Within dielectric-dependent r²SCAN hybrid on r²SCAN geometries, interstitial Si at the C core of the 90° Shockley partial in SiC (F-43m) (Burgers vector 1/6⟨112⟩, line along ⟨110⟩, glide plane (111), core structure: glide set, with the double-period reconstruction, one defect per 12.3 Å of line) (remark: the same calculation in r2SCAN missed its lab check in Si; an electronic state is unsure) is found to have a dislocation binding energy with the Fermi level at the middle of the band gap, positive if attractive, defect charge +3 in the bulk and +1 at the dislocation core of 5.31 eV.
Within DFT-r2SCAN, W_Si at a 60-degree perfect dislocation in Si (Fd-3m) (Burgers vector 1/2⟨110⟩, line along ⟨110⟩, glide plane (111), core structure: glide set, with a 5/7 ring and its core atoms paired along the line, one defect per 15.4 Å of line) (remark: this method missed its lab check; the clean dislocation would itself be charged) is found to have an Eb to the dislocation (q = 0, Eb > 0 attractive) of 1.06 eV.